- rhombohedral K3La3ZrSe8 (R-3m): r2SCAN+rVV10 shifted to the HSE06 gap calculated onset above band gap 0.24 eV, onset of direct absorption at 10 per μm 3.00 eV, direct absorption at 589 nm 0.00 per μm, efficiency of an ideal solar cell 0.5 μm thick by direct absorption 9.2 %
- orthorhombic Sr3CoNbO7 (Aea2): r2SCAN+U shifted to the HSE06 gap calculated onset above band gap 0.91 eV, onset of direct absorption at 10 per μm 3.44 eV, direct absorption at 589 nm 0.00 per μm, efficiency of an ideal solar cell 0.5 μm thick by direct absorption 5.1 %
- orthorhombic Cs2MnAlS4 (Fddd): r2SCAN+rVV10 shifted to the HSE06 gap calculated onset above band gap 0.04 eV, onset of direct absorption at 10 per μm 2.74 eV, efficiency of an ideal solar cell 0.5 μm thick by direct absorption 23.1 %
- triclinic KLi2TiCl6 (P-1): r2SCAN+U+rVV10 shifted to the HSE06 gap calculated onset above band gap 0.23 eV, onset of direct absorption at 10 per μm 5.13 eV, direct absorption at 589 nm 0.00 per μm, efficiency of an ideal solar cell 0.5 μm thick by direct absorption 1.5 %
- tetragonal RuIn3 (P4_2/mnm): r2SCAN shifted to the HSE06 gap calculated onset above band gap 0.58 eV, onset of direct absorption at 10 per μm 1.20 eV, direct absorption at 589 nm 32 per μm, efficiency of an ideal solar cell 0.5 μm thick by direct absorption 11.4 %
- tetragonal LiIn4Cl5 (I4/m): r2SCAN+rVV10 shifted to the HSE06 gap calculated onset above band gap 0.07 eV, onset of direct absorption at 10 per μm 3.14 eV, direct absorption at 589 nm 0.00 per μm, efficiency of an ideal solar cell 0.5 μm thick by direct absorption 12.5 %
- monoclinic C16H12 (P2_1/c): r2SCAN+rVV10 shifted to the HSE06 gap calculated onset above band gap 0.10 eV, onset of direct absorption at 10 per μm 3.51 eV, direct absorption at 589 nm 0.00 per μm, efficiency of an ideal solar cell 0.5 μm thick by direct absorption 1.2 %
- rhombohedral MgOsF6 (R-3): r2SCAN shifted to the HSE06 gap calculated onset above band gap 0.12 eV, onset of direct absorption at 10 per μm 6.75 eV, direct absorption at 589 nm 0.00 per μm, efficiency of an ideal solar cell 0.5 μm thick by direct absorption 4.8 %
- monoclinic Cs2Ce2NpS6 (C2/m): r2SCAN+rVV10 shifted to the HSE06 gap calculated onset above band gap 0.03 eV, onset of direct absorption at 10 per μm 2.40 eV, direct absorption at 589 nm 0.00 per μm, efficiency of an ideal solar cell 0.5 μm thick by direct absorption 9.8 %
- NaCrSe2 (R-3m): r2SCAN shifted to the HSE06 gap calculated onset above band gap 0.65 eV, onset of direct absorption at 10 per μm 2.30 eV, direct absorption at 589 nm 2.4 per μm, efficiency of an ideal solar cell 0.5 μm thick by direct absorption 13.1 %
- triclinic C14H14F3NO3 (P-1): r2SCAN+rVV10 shifted to the HSE06 gap calculated onset above band gap 0.10 eV, onset of direct absorption at 10 per μm 2.94 eV, direct absorption at 589 nm 0.00 per μm, efficiency of an ideal solar cell 0.5 μm thick by direct absorption 4.6 %
- trigonal RaMnO2 (P3_121): r2SCAN+U shifted to the HSE06 gap calculated onset above band gap 0.52 eV, onset of direct absorption at 10 per μm 3.57 eV, direct absorption at 589 nm 0.00 per μm, efficiency of an ideal solar cell 0.5 μm thick by direct absorption 6.9 %
- orthorhombic TlO(OH) (Pmn2_1): r2SCAN shifted to the HSE06 gap calculated onset above band gap 0.02 eV, onset of direct absorption at 10 per μm 2.72 eV, direct absorption at 589 nm 5.2 per μm, efficiency of an ideal solar cell 0.5 μm thick by direct absorption 31.2 %
- orthorhombic Ba2InSbTe5 (Cmc2_1): r2SCAN+rVV10 shifted to the HSE06 gap calculated onset above band gap 0.47 eV, onset of direct absorption at 10 per μm 2.16 eV, direct absorption at 589 nm 7.9 per μm, efficiency of an ideal solar cell 0.5 μm thick by direct absorption 19.7 %
- tetragonal Rb2AuNpO6 (I4/mmm): r2SCAN shifted to the HSE06 gap+SOC calculated onset above band gap 0.00 eV, onset of direct absorption at 10 per μm 3.03 eV, direct absorption at 589 nm 3.6 per μm, efficiency of an ideal solar cell 0.5 μm thick by direct absorption 20.5 %
- orthorhombic K3Fe2O4 (Fdd2): r2SCAN+U shifted to the HSE06 gap calculated onset above band gap 1.14 eV, onset of direct absorption at 10 per μm 3.93 eV, direct absorption at 589 nm 0.00 per μm, efficiency of an ideal solar cell 0.5 μm thick by direct absorption 1.7 %
- hexagonal Rb3Ti3P7S25 (P6_3): r2SCAN+rVV10 shifted to the HSE06 gap calculated onset above band gap 0.05 eV, onset of direct absorption at 10 per μm 2.81 eV, direct absorption at 589 nm 0.00 per μm, efficiency of an ideal solar cell 0.5 μm thick by direct absorption 14.7 %
- orthorhombic CaZr4N6 (Cmcm): r2SCAN shifted to the HSE06 gap calculated onset above band gap 0.18 eV, onset of direct absorption at 10 per μm 2.38 eV, direct absorption at 589 nm 5.5 per μm, efficiency of an ideal solar cell 0.5 μm thick by direct absorption 25.6 %
- monoclinic Sr4AsPBr2 (P2/m): r2SCAN+rVV10 shifted to the HSE06 gap calculated onset above band gap 0.19 eV, onset of direct absorption at 10 per μm 2.59 eV, direct absorption at 589 nm 0.14 per μm, efficiency of an ideal solar cell 0.5 μm thick by direct absorption 16.7 %
- tetragonal CuIn5Se8 (P-42m): r2SCAN+rVV10 shifted to the HSE06 gap calculated onset above band gap 0.03 eV, onset of direct absorption at 10 per μm 2.44 eV, direct absorption at 589 nm 5.8 per μm, efficiency of an ideal solar cell 0.5 μm thick by direct absorption 31.2 %
- monoclinic Ba2Cd2P3 (C2/m): r2SCAN+rVV10 shifted to the HSE06 gap calculated onset above band gap 0.50 eV, onset of direct absorption at 10 per μm 1.97 eV, direct absorption at 589 nm 11 per μm, efficiency of an ideal solar cell 0.5 μm thick by direct absorption 20.6 %
- monoclinic Na2BiSbS4 (P2/m): r2SCAN shifted to the HSE06 gap calculated onset above band gap 0.54 eV, onset of direct absorption at 10 per μm 2.57 eV, direct absorption at 589 nm 0.71 per μm, efficiency of an ideal solar cell 0.5 μm thick by direct absorption 15.2 %
- BiMgInCl6 (P-31c): r2SCAN shifted to the HSE06 gap+SOC calculated onset above band gap 0.02 eV, onset of direct absorption at 10 per μm 2.84 eV, direct absorption at 589 nm 0.00 per μm, efficiency of an ideal solar cell 0.5 μm thick by direct absorption 8.8 %
- triclinic RbAg(SO4)2 (P-1): r2SCAN shifted to the HSE06 gap calculated onset above band gap 0.22 eV, onset of direct absorption at 10 per μm 2.41 eV, direct absorption at 589 nm 0.00 per μm, efficiency of an ideal solar cell 0.5 μm thick by direct absorption 13.9 %
- monoclinic Rb2AuH3 (C2/c): r2SCAN shifted to the HSE06 gap calculated onset above band gap 0.16 eV, onset of direct absorption at 10 per μm 3.04 eV, direct absorption at 589 nm 1.3 per μm, efficiency of an ideal solar cell 0.5 μm thick by direct absorption 20.6 %
- monoclinic YScNi2Sb2 (Pm): r2SCAN shifted to the HSE06 gap+SOC calculated onset above band gap 0.83 eV, onset of direct absorption at 10 per μm 1.35 eV, direct absorption at 589 nm 45 per μm, efficiency of an ideal solar cell 0.5 μm thick by direct absorption 4.3 %
- rhombohedral K3Au3Bi2 (R-3m): r2SCAN shifted to the HSE06 gap+SOC calculated onset above band gap 0.07 eV, onset of direct absorption at 10 per μm 1.59 eV, direct absorption at 589 nm 47 per μm, efficiency of an ideal solar cell 0.5 μm thick by direct absorption 23.8 %
- monoclinic Bi2TeSeI2 (Pm): r2SCAN+rVV10 shifted to the HSE06 gap calculated onset above band gap 0.31 eV, onset of direct absorption at 10 per μm 2.54 eV, direct absorption at 589 nm 0.89 per μm, efficiency of an ideal solar cell 0.5 μm thick by direct absorption 17.5 %
- monoclinic KAcCu2H6 (C2/c): r2SCAN shifted to the HSE06 gap calculated onset above band gap 0.65 eV, onset of direct absorption at 10 per μm 3.32 eV, direct absorption at 589 nm 0.00 per μm, efficiency of an ideal solar cell 0.5 μm thick by direct absorption 5.9 %
- LaInGeSe4 (P21): r2SCAN+rVV10 shifted to the HSE06 gap calculated onset above band gap 0.38 eV, onset of direct absorption at 10 per μm 2.38 eV, direct absorption at 589 nm 2.0 per μm, efficiency of an ideal solar cell 0.5 μm thick by direct absorption 20.1 %
- K2NaUTe4 (P2/m): r2SCAN+rVV10 shifted to the HSE06 gap calculated onset above band gap 0.04 eV, onset of direct absorption at 10 per μm 1.70 eV, direct absorption at 589 nm 18 per μm, efficiency of an ideal solar cell 0.5 μm thick by direct absorption 30.3 %
- monoclinic Fr2US3 (C2/m): r2SCAN+rVV10 shifted to the HSE06 gap calculated onset above band gap 0.17 eV, onset of direct absorption at 10 per μm 3.91 eV, direct absorption at 589 nm 0.00 per μm, efficiency of an ideal solar cell 0.5 μm thick by direct absorption 9.9 %